Crystal  System  Method  Remark  Isotropic ⁹¹Zr HFCC [MHz]
monoclinic ZrO₂  nearest-neighbor Ge_Zr–Hf_Zr pair, charge +1, spin 1/2, about C1 symmetry, nucleus: Zr with 7 O at 2.03 to 2.22 Å, 2.22 Å from the atom with the most spin  DD-PBE0 on HSE06 geometries  the isotropic part is numerically unsure by about 3 MHz; the isotropic part lacks core polarization  8.84